Simulation summary

an extra Mo atom in amorphous SrTiO3, mean over cells' lowest sites; HSE06 on r2SCAN geometries (remark: not checked against measurements; a learned potential made the glass); (6+/5+) transition level above the valence band: 1.62 eV; (5+/4+) transition level above the valence band: 2.28 eV; (4+/3+) transition level above the valence band: 2.87 eV
wurtzite ZnO (space group #186), substitutional Au on the Zn site, net spin 0 μB at charge +1 and 1 μB at charge 0; r2SCAN (remark: this method missed its lab check); (+/0) donor level above the valence band: 0.05 eV; (+/0) donor level below the conduction band: 1.20 eV
substitutional defect Mg_Mo in an unsupported 2H-MoSe2 sheet one monolayer thick; r2SCAN+rVV10 (remark: such values missed their lab check); (+/0) donor level above the valence band: -0.05 eV; (+/0) donor level below the conduction band: 1.62 eV; position of the +1/0 defect transition level relative to E_vac: -5.63 eV; (0/-) acceptor level above the valence band: 0.70 eV; (0/-) acceptor level below the conduction band: 0.87 eV; position of the 0/-1 defect transition level relative to E_vac: -4.88 eV
sphalerite-type CdTe, vacancy on the Te sublattice, net spin 1 μB at charge +1 and 0 μB at charge 0; HISS (remark: one charge is never the lowest (negative U); this method missed its lab check); (+/0) donor level above the valence band: 0.90 eV; (+/0) donor level below the conduction band: 0.94 eV
monoclinic HfO2 (space group #14), substitutional F on the O site complexed with substitutional Ba on the Hf site, on the O site with 3 Hf neighbours at a mean 2.08 Å, net spin 1 μB at charge 0 and 0 μB at charge -1; r2SCAN (remark: one charge is never the lowest (negative U); this method missed its lab check); (0/-) acceptor level above the valence band: 0.71 eV; (0/-) acceptor level below the conduction band: 3.87 eV
HfSiO4 (space group I41/amd), interstitial Pd; HSE06 (remark: a lower state may be missing; less sure for a partly filled d or f shell; the host's gap may be too narrow; this method missed its lab check); (4+/3+) transition level above the valence band: 0.41 eV; (4+/3+) transition level below the conduction band: 6.83 eV; (3+/2+) triple donor level above the valence band: 1.14 eV; (3+/2+) triple donor level below the conduction band: 6.11 eV; (2+/+) double donor level above the valence band: 2.28 eV; (2+/+) double donor level below the conduction band: 4.97 eV
MgO (space group Fm-3m), Cr on Mg's site, net spin 3 μB at charge +1 and 4 μB at charge 0; r2SCAN (remark: this method missed its lab check); (+/0) donor level above the valence band: 4.05 eV; (+/0) donor level below the conduction band: 1.64 eV
ordered Mg0.125Zn0.875Se (space group #216), W in an interstitial position, an ordered alloy; r2SCAN with HSE06 band edges (remark: a lower state may be missing; spin-orbit coupling matters here, and is left out; less sure for a partly filled d or f shell; an unsure finite-size correction; the host's gap may be too narrow); (3+/2+) triple donor level above the valence band: 0.85 eV; (3+/2+) triple donor level below the conduction band: 1.65 eV
an extra Nb atom in hydrogenated amorphous silicon carbonitride (SiCN:H) with 39% H, mean over cells' lowest sites; HSE06 on r2SCAN geometries (remark: not checked against measurements; the glass is a bond-switching model); (2+/+) double donor level above the valence band: 1.20 eV; (+/0) donor level above the valence band: 1.99 eV
ordered In0.25Al0.75P (space group #215), substitutional B on the P site, an ordered alloy; r2SCAN with HSE06 band edges (remark: the host's gap may be too narrow); (+/0) donor level above the valence band: 0.16 eV; (+/0) donor level below the conduction band: 2.25 eV; (0/-) acceptor level above the valence band: 0.71 eV; (0/-) acceptor level below the conduction band: 1.70 eV; (-/2-) double acceptor level above the valence band: 1.27 eV; (-/2-) double acceptor level below the conduction band: 1.14 eV
Bi3SbTe6 (space group #166), Ag in an interstitial position, an ordered alloy; r2SCAN+rVV10 with HSE06 band edges + a hydrogenic model with r2SCAN's band mass (remark: a lower state may be missing; spin-orbit coupling matters here, and is left out; less sure for a partly filled d or f shell; this method missed its lab check); (+/0) donor level above the valence band: 0.70 eV; (+/0) donor level below the conduction band: 0.00 eV
2H-MoS2 (space group #194), substitutional I on the S site; DD-RSH-CAM (remark: a charge may not be stable; this method missed its lab check); (0/-) acceptor level above the valence band: 1.33 eV; (0/-) acceptor level below the conduction band: 0.04 eV
4H-SiC, substitutional Mg on the Si site complexed with substitutional Be on the Si site, in its lowest form at each charge; HSEsol (remark: the spin is unsure; its two charges lie on unlike sites or axes; not checked against measurements); (-/2-) double acceptor level above the valence band: 1.10 eV; ∂(ε(-1/-2) − E_VBM)/∂P: 1 meV/GPa; pressure coefficient of the depth of the (-1/-2) charge transition level below the conduction band edge: 2 meV/GPa
GaAl7N8 (space group Cm), Li on Ga's site, an ordered alloy; DD-RSH-CAM; (3+/+) transition level above the valence band: 0.56 eV; (3+/+) transition level below the conduction band: 5.43 eV; (+/0) donor level above the valence band: 1.05 eV; (+/0) donor level below the conduction band: 4.94 eV; (0/-) acceptor level above the valence band: 1.71 eV; (0/-) acceptor level below the conduction band: 4.28 eV
tetragonal BaTiO3 (space group P4mm), Sc on Ba's site; HSE06 + a hydrogenic model with r2SCAN's band mass (remark: the perfect host is probably unstable at 0 K; less sure for a partly filled d or f shell; the host's gap is unsure; this method missed its lab check); (+/0) donor level above the valence band: 3.35 eV; (+/0) donor level below the conduction band: 0.00 eV
sapphire (Al2O3), vacancy on the Al sublattice complexed with substitutional Hf on the Al site, in its lowest form at each charge; DD-r2SCAN (remark: not checked against measurements); (-/2-) double acceptor level above the valence band: 2.70 eV; ∂(ε(-1/-2) − E_VBM)/∂P: 4 meV/GPa; pressure coefficient of the depth of the (-1/-2) charge transition level below the conduction band edge: 46 meV/GPa
ordered AlSb0.5As0.5 (space group #115), substitutional Sn on the Sb site, an ordered alloy; HSE06 (remark: not converged with the cell's size; spin-orbit coupling matters here, and is left out; a charge may not be stable; not checked against measurements); (+/0) donor level above the valence band: 0.08 eV; (+/0) donor level below the conduction band: 1.27 eV
zinc-blende ZnS, substitutional C on the Zn site; G0W0 from r2SCAN + r2SCAN relaxation energies (remark: a charge may not be stable; the host's gap may be too narrow; not converged with the cell's size; not checked against measurements); (-/2-) double acceptor level above the valence band: 3.55 eV
GaAl3P4 (space group P-43m), Au on Al's site, an ordered alloy; DD-RSH-CAM (remark: spin-orbit coupling matters here, and is left out; less sure for a partly filled d or f shell); (+/0) donor level above the valence band: 0.35 eV; (+/0) donor level below the conduction band: 2.11 eV; (0/-) acceptor level above the valence band: 1.03 eV; (0/-) acceptor level below the conduction band: 1.43 eV; (-/2-) double acceptor level above the valence band: 1.48 eV; (-/2-) double acceptor level below the conduction band: 0.99 eV
diamond cubic Si, Ir on a lattice site, net spin 0 μB at charge +1 and 1 μB at charge 0; DD-r2SCAN; (+/0) donor level above the valence band: 0.58 eV; (+/0) donor level below the conduction band: 0.57 eV; vs experiment: Si (Fd-3m): defect level below the conduction band = 0.62 eV (for Ir, donor, substitutional, DLTS)
C (space group Fd-3m), O on C's site next to a vacancy of C, net spin 3 μB at charge -1 and 2 μB at charge -2; DD-r2SCAN (remark: the spin is unsure); (-/2-) double acceptor level above the valence band: 5.10 eV; (-/2-) double acceptor level below the conduction band: 0.48 eV
interstitial Ag in amorphous SiBCN containing 8% H, mean over cells' lowest sites; HSE06 on r2SCAN geometries (remark: not checked against measurements; the glass is a bond-switching model; the guest binds to a flaw of the glass in some cells; a charge between them is left out, as it didn't stay on the guest); (+/-) transition level above the valence band: 1.70 eV
galena (PbS) (space group Fm-3m), K on Pb's site; r2SCAN+rVV10 with HSE06 band edges + a hydrogenic model with r2SCAN's band mass (remark: spin-orbit coupling matters here, and is left out; this method missed its lab check); (0/-) acceptor level above the valence band: 0.00 eV; (0/-) acceptor level below the conduction band: 0.80 eV
ordered Sc0.125Al0.875N (space group #8), substitutional Pd on the Al site, an ordered alloy, on the 2a site with 4 N neighbours at a mean 1.91 Å; DD-RSH-CAM (remark: less sure for a partly filled d or f shell); (-/2-) double acceptor level above the valence band: 3.65 eV; (-/2-) double acceptor level below the conduction band: 2.35 eV; (2-/3-) triple acceptor level above the valence band: 4.99 eV; (2-/3-) triple acceptor level below the conduction band: 1.02 eV
ceria (CeO2) (space group Fm-3m), B on Ce's site; r2SCAN with HSE06 band edges (remark: r2SCAN misplaces the host's 4f levels; the host's gap may be too narrow; the carriers probably lie mostly on the host's atoms; this method missed its lab check); (3+/+) transition level above the valence band: 1.43 eV; (3+/+) transition level below the conduction band: 2.20 eV; (+/-) transition level above the valence band: 1.47 eV; (+/-) transition level below the conduction band: 2.16 eV
zinc-blende GaP, substitutional Ru on the Ga site, in its lowest form at each charge; r2SCAN (remark: the spin is unsure; not checked against measurements); (0/-) acceptor level above the valence band: 1.18 eV; ∂(ε(0/-1) − E_VBM)/∂P: 3 meV/GPa; pressure coefficient of the depth of the (0/-1) charge transition level below the conduction band edge: -22 meV/GPa
an extra Mo atom in amorphous TeO2, mean over cells' lowest sites; HSE06 on r2SCAN geometries (remark: not checked against measurements; a learned potential made the glass); (6+/5+) transition level above the valence band: 1.36 eV; (5+/3+) transition level above the valence band: 1.86 eV
zinc-blende Si0.5Ge0.5 (space group #216), vacancy on the Ge sublattice complexed with substitutional P on the Ge site, an ordered alloy, net spin 0 μB at charge +1 and 1 μB at charge 0, in a metastable form at charge 0; r2SCAN (remark: the same atoms are lower as another defect; this method missed its lab check); (+/0) donor level above the valence band: 0.02 eV; (+/0) donor level below the conduction band: 0.76 eV
rhombohedral YOF (space group #166), substitutional Re on the Y site; HSE06 (remark: spin-orbit coupling matters here, and is left out; less sure for a partly filled d or f shell; the host's gap may be too narrow); (3+/2+) triple donor level above the valence band: 1.89 eV; (3+/2+) triple donor level below the conduction band: 4.75 eV; (2+/+) double donor level above the valence band: 3.79 eV; (2+/+) double donor level below the conduction band: 2.85 eV; (-/2-) double acceptor level above the valence band: 5.51 eV; (-/2-) double acceptor level below the conduction band: 1.13 eV
ordered Mg0.5Zn0.5Se (space group #115), substitutional Mn on the Zn site, an ordered alloy; r2SCAN+rVV10 with HSE06 band edges (remark: not converged with the cell's size; less sure for a partly filled d or f shell; the host's gap may be too narrow; this method missed its lab check); (+/0) donor level above the valence band: 0.18 eV; (+/0) donor level below the conduction band: 2.76 eV
alpha-quartz SiO2 (space group #154), H in an interstitial position complexed with a vacancy on the Si sublattice, net spin 1 μB at charge -2 and 0 μB at charge -3, in a metastable form at charge -2; DD-r2SCAN (remark: one charge is never the lowest (negative U); an unsure charge correction); (2-/3-) triple acceptor level above the valence band: 6.16 eV; (2-/3-) triple acceptor level below the conduction band: 4.42 eV
an adatom of Cr on free-standing monolayer phosphorene; dielectric-dependent range-separated hybrid r2SCAN (remark: depends on the cell's size; the same atoms are lower as another defect; such values missed their lab check); (0/-) acceptor level above the valence band: 2.00 eV; (0/-) acceptor level below the conduction band: 0.15 eV; position of the 0/-1 defect transition level relative to E_vac: -3.76 eV